Calculated properties

Within r2SCAN meta-GGA, Cl5Cs2ISn2 [Amm2, orthorhombic] is found to have a CBM effective mass of 0.27 mₑ.
Within r2SCAN meta-GGA, SnHfO3 [R3m] is found to have a CBM effective mass of 0.39 mₑ.
Within r2SCAN meta-GGA, Ag3NbS4 [I-43m, cubic] is found to have a CBM effective mass of 0.58 mₑ.
Within vdW-DF2, BiInTe2 [R3m, rhombohedral] is found to have a CBM effective mass of 0.16 mₑ.
Within r2SCAN meta-GGA, BaSn2Te3 [C2/c, monoclinic] is found to have a CBM effective mass of 0.40 mₑ.
Within HSE06 hybrid DFT, Cd3Mg2S4Te [R3m, rhombohedral] is found to have a CBM effective mass of 0.20 mₑ.
Within DFT (PBEsol), CuLaMgP2 [P3m1, trigonal] is found to have a CBM effective mass of 0.47 mₑ.
Ga4O10Pb3Sr [P1, triclinic] was studied in DFT (PBEsol), where its CBM effective mass equals 0.40 mₑ.
Be2HgMgTe4 [P-42m, tetragonal] was studied in SCAN+rVV10 (remark: doubtful), where its CBM effective mass equals 0.12 mₑ.
Within mTASK, Rb4AuHCl2 [P2/m] is found to have a CBM effective mass of 0.92 mₑ.
Within optB86b-vdW, Ge7Si3 [R3m, rhombohedral] is found to have a CBM effective mass of 0.21 mₑ.
As2CaLi4 [R-3m, rhombohedral] was studied in r2SCAN meta-GGA, where its CBM effective mass equals 0.42 mₑ.
Within DFT (PBEsol), O3Sr2Zn [Immm, orthorhombic] (remark: doubtful: two programs disagree under PBEsol) is found to have a CBM effective mass of 0.61 mₑ.
Sn2Pb3Se6 [C2] was studied in HSE06 hybrid DFT, where its CBM effective mass equals 0.41 mₑ.
K2HfF4Cl2 [C2/m] was studied in r2SCAN+SOC, where its CBM effective mass equals 3.80 mₑ.
B2O6PbSi [R-3, rhombohedral] was studied in DFT-LDA, where its CBM effective mass equals 1.31 mₑ.